Simulation summary

When BaAgSi [P213] is calculated with DFT-r2SCAN, the DOS near EF (about ±0.4 eV) is 0.499 states/eV per atom.
When ZrAgIn2 [P4/mmm] is calculated with r²SCAN+rVV10, the DOS near EF (about ±0.4 eV) is 0.360 states/eV per atom.
We ran r²SCAN+SOC on ScHf2Al9 [P4/mmm] and found that its DOS near EF (about ±0.4 eV) is 0.346 states/eV per atom.
We ran AM05 on Sr8Cu7Pd [Amm2] (near configuration) and found that its DOS near EF (about ±0.4 eV) is 0.527 states/eV per atom.
When the neutral Rh_Ir defect in IrRh3 [Pmmm] (32-site supercell) is calculated with DFT-PBEsol, the DOS near EF (about ±0.4 eV) is 1.228 states/eV per atom.
When the Pd_Cr defect in rock-salt CrN [Fm-3m] (1 out of 16) is calculated with optB86b-vdW (remark: not the ground state), the DOS near EF (about ±0.4 eV) is 0.990 states/eV per atom, the spin polarisation in the vicinity of the Fermi level is 47.39 % and the maximum spin magnetic moment on a single atom is 2.087 μB.
We ran r²SCAN-L on the neutral v_Pt defect (next to 6 Se) in Pt2Se3 [C2/m] (30-site supercell) and found that its DOS near EF (about ±0.4 eV) is 0.470 states/eV per atom.
When the Cl_C defect (site 1 of 4) in Hf5ZrC4N2 [P3m1] (1 out of 16) is calculated with DFT-r2SCAN, the DOS near EF (about ±0.4 eV) is 0.184 states/eV per atom.
We ran DFT-PBEsol on Sn4S5 [I4/m] and found that its DOS near EF (about ±0.4 eV) is 0.398 states/eV per atom.
When Zr6CoSe2 [P31m] is calculated with GAM, the DOS near EF (about ±0.4 eV) is 0.745 states/eV per atom.
When Mg3Ni2PdGa3 [P-6] is calculated with DFT (LDA), the DOS near EF (about ±0.4 eV) is 0.442 states/eV per atom.
We ran GAM on the In_Ge defect (site 4 of 5) in SnGe9 [Cm] (1 out of 27) and found that its DOS near EF (about ±0.4 eV) is 0.146 states/eV per atom.
When the (100) Rh2Sb surface [Pnma] (8.5 Å thick) is calculated with DFT-PBEsol, the DOS near EF (about ±0.4 eV) is 0.876 states/eV per atom.
We ran DFT-PBEsol on the Ti_Zr defect in Zr3Mo3N4 [R32] (1 out of 12) and found that its DOS near EF (about ±0.4 eV) is 0.511 states/eV per atom.
We ran DFT (LDA) on the neutral Zn_i defect in LaZnSi [P63/mmc] (24-site supercell) and found that its DOS near EF (about ±0.4 eV) is 0.445 states/eV per atom.
We ran DFT-r2SCAN on La5Au [P4/mmm] and found that its DOS near EF (about ±0.4 eV) is 1.347 states/eV per atom.
When Sn substituting for Nb (site 2 of 2) in NbSe2 [P63/mmc] (1 in 12) is calculated with OFR2, the DOS near EF (about ±0.4 eV) is 0.590 states/eV per atom.
We ran DFT (LDA) on the neutral Sn_Pt defect in NbSnPt2S8 [C2/m] (24-site supercell) (remark: doubtful: the cells may differ in a second way, such as a distortion that only some of them made, so their differences needn't come from the stated change) and found that its DOS near EF (about ±0.4 eV) is 0.205 states/eV per atom.
We ran DFT-HSE06 on Zr3Pt2NiAl3 [P-62m] and found that its DOS near EF (about ±0.4 eV) is 0.254 states/eV per atom.
We ran r²SCAN+SOC on Hf substituting for Ru (site 1 of 2) in 9R-BaRuO3 [R-3m] (1 in 6) and found that its DOS near EF (about ±0.4 eV) is 0.549 states/eV per atom.
When the neutral Zn_Au defect in Zr2AuZn [P4/mmm] (32-site supercell) is calculated with DFT-HSE06, the DOS near EF (about ±0.4 eV) is 0.732 states/eV per atom.
We ran DFT-HSE06 on the Zr_U defect in UAgCu4 [F-43m] (1 out of 4) (remark: not the ground state; doubtful: the cells may be in different spin or electronic states, so their differences needn't come from the stated change) and found that its DOS near EF (about ±0.4 eV) is 0.371 states/eV per atom and its spin polarisation in the vicinity of the Fermi level is 3.12 %.
We ran DFT-PBEsol on V8AlGa3 [Immm] and found that its DOS near EF (about ±0.4 eV) is 0.944 states/eV per atom and its formation energy referenced to the I4/mmm phases of V2Ga and V2Al is 1.193 meV per atom.
We ran DFT-r2SCAN on the neutral v_Ca defect in CaYZn4 [Immm] (24-site supercell) and found that its DOS near EF (about ±0.4 eV) is 0.604 states/eV per atom.
When the Fe_Al defect in B8 AlAs (1 out of 18) is calculated with DFT-PBEsol, the DOS near EF (about ±0.4 eV) is 0.303 states/eV per atom, the spin polarisation in the vicinity of the Fermi level is -14.25 %, the net spin magnetisation per cell is 0.895 μB and the maximum spin magnetic moment on a single atom is 0.902 μB.
When Ag6Cu [R-3] is calculated with DFT-PBEsol, the DOS near EF (about ±0.4 eV) is 0.270 states/eV per atom.
We ran mBEEF on the neutral Sc_Ni defect in ScZrNi2 [Fm-3m] (32-site supercell) and found that its DOS near EF (about ±0.4 eV) is 0.884 states/eV per atom.
When Zr4AuAs [P4/mcc] is calculated with HSE12s+SOC, the DOS near EF (about ±0.4 eV) is 0.642 states/eV per atom.
We ran DFT-r2SCAN on TiWP2 [P-3m1] and found that its DOS near EF (about ±0.4 eV) is 0.444 states/eV per atom.
When BaMg2Ag4 [I4/mmm] is calculated with SG4, the DOS near EF (about ±0.4 eV) is 0.393 states/eV per atom.
When W2NiB2 [Immm] is calculated with SOGGA11, the DOS near EF (about ±0.4 eV) is 0.324 states/eV per atom.
We ran DFT-HSE06 on Pd3PtZn2 [P4/mmm] and found that its DOS near EF (about ±0.4 eV) is 0.341 states/eV per atom.